Calculated properties

Formula  Space group  Case  Functional  Result
YNb2C3  C2/m  -  DFT (r2SCAN)  incompressibility 239 GPa
Cu2ReCl6  Pnn2  (100) surface, slab: large  the study of adsorption in HSE06+D4 (starting from r²SCAN+rVV10's structures)  CO adsorption energy (HSE06+D4) -0.79 eV
MgBe3O4  Pmn21  -  hybrid DFT (HSE06)  magnetic moment per atom 0.00 Bohr magnetons per atom
orthorhombic Ce6Cu2ZrO16  Fddd  -  r²SCAN+U  density 6.83 g/cm^3; decomposition energy (negative if stable) 77 meV per atom
PbBe3O4  P-62c  -  DFT (r2SCAN)  density 5.98 g/cm^3; decomposition energy (negative if stable) 120 meV per atom; cohesive energy of the solid 5.62 eV atom⁻¹
orthorhombic KNOF2  Pnma  -  DFT (r2SCAN)  electronic contribution to the dielectric constant from r2SCAN 2.26
rhombohedral MgHfGe3O9  R-3  -  DFT (r2SCAN)  mean atomic volume 10.1 Å³ per atom
tetragonal Mg2Ir5AlB2  P4/mbm  -  DFT (r2SCAN)  density 13.68 g/cm^3; decomposition energy (negative if stable) -55 meV per atom; cohesive energy of the solid 6.15 eV atom⁻¹; electronic density of states at the Fermi level N(E_F) 0.25 per eV per atom